compound  symmetry  system  functional  remark  result
InTlNa2Cl4  Imma  -  r²SCAN  doubtful  hole conductivity effective mass (directional harmonic mean) 1.774 m₀
KLaHf2O6  Amm2  -  SCAN  -  hole conductivity effective mass (directional harmonic mean) 1.364 m₀
Fr3K2AgSbP  R3m  -  r²SCAN  -  hole conductivity effective mass (directional harmonic mean) 1.259 m₀
Mg4KPAs2  P4/mmm  at p = 4 GPa  LDA  doubtful  hole conductivity effective mass (directional harmonic mean) 0.539 m₀
Ba2YInAg2S2Se4  C2/m  -  r²SCAN  -  hole conductivity effective mass (directional harmonic mean) 0.529 m₀
Al5GaP4As2  Cm  -2% isotropic strain within the (001) plane  LDA  -  hole conductivity effective mass (directional harmonic mean) 0.354 m₀; energy difference ΔE with respect to the unstrained lattice 8.109 meV atom⁻¹; average of the two in-plane principal stresses (tension taken as positive) -3.208 GPa
LaCN2Cl  P2_1/m  (001) in-plane biaxial strain of -3.6%, no out-of-plane cell relaxation  revTPSS  doubtful  hole conductivity effective mass (directional harmonic mean) 0.914 m₀
CuZnHgBS4  I-4  -  GGA-PBEsol  -  hole conductivity effective mass (directional harmonic mean) 0.616 m₀
C8H6N2S6  P21/c  -  LDA  -  hole conductivity effective mass (directional harmonic mean) 1.058 m₀
C6H3F3  C2/c  -  LDA  doubtful  hole conductivity effective mass (directional harmonic mean) 6.145 m₀
ordered MgSe0.5S0.5  P-4m2  uniaxial [100] strain of -2%  LDA  doubtful  hole conductivity effective mass (directional harmonic mean) 0.581 m₀
Ti2BiNaO6  C2/c  -  HISS  doubtful  hole conductivity effective mass (directional harmonic mean) 2.519 m₀
C14H16N2Se6  P-1  at p = 4 GPa  rSCAN  doubtful  hole conductivity effective mass (directional harmonic mean) 2.039 m₀
ZrHfSeS5  Pm  -  LDA  -  hole conductivity effective mass (directional harmonic mean) 0.613 m₀
FeC4O4  Ibam  uniaxial [100] strain of +1%  rev-vdW-DF2  -  hole conductivity effective mass (directional harmonic mean) 2.430 m₀; energy difference ΔE with respect to the unstrained lattice -0.046 meV atom⁻¹; applied uniaxial stress (σ > 0 for tension) 0.202 GPa
In2Sc5N7  C2/m  C2/m atomic arrangement with 38% mixed pairs  r²SCAN+rVV10  -  hole conductivity effective mass (directional harmonic mean) 0.890 m₀
MgCaGe2P4  I-4  same cell size and shape as CaMgSi2P4  r²SCAN  -  hole conductivity effective mass (directional harmonic mean) 0.503 m₀
C15H7Cl2N4O2  P2_1/c  at p = 1 GPa  r²SCAN+D3(BJ)  -  hole conductivity effective mass (directional harmonic mean) 0.943 m₀
CuLu3O6  P-1  uniaxial [010] strain of -1.5%  GGA-PBEsol  doubtful: the gap is so narrow that the bands may be inverted  hole conductivity effective mass (directional harmonic mean) 1.207 m₀
Al2Ca2S5  P-3m1  -  rev-vdW-DF2  -  hole conductivity effective mass (directional harmonic mean) 0.730 m₀; modulus of rigidity (Hill average) 22.71 GPa; isotropic Young's modulus in the Voigt–Reuss–Hill (VRH) scheme 57.92 GPa; elastic modulus C11 94.06 GPa; elastic modulus C12 36.52 GPa
ordered Al1.5Ga0.5Se3  Cm  +3% isotropic strain within the (001) plane  MGGAC  -  hole conductivity effective mass (directional harmonic mean) 0.734 m₀
C14H8Se2  P21/c  +2% biaxial strain in the (100) plane  LDA  -  hole conductivity effective mass (directional harmonic mean) 3.203 m₀
HgPbSe2  P3m1  -  GGA-PBEsol  -  hole conductivity effective mass (directional harmonic mean) 0.579 m₀
C34H54S2  P-1  -  r²SCAN+D3(BJ)  doubtful: the cell isn't fully relaxed  hole conductivity effective mass (directional harmonic mean) 3.493 m₀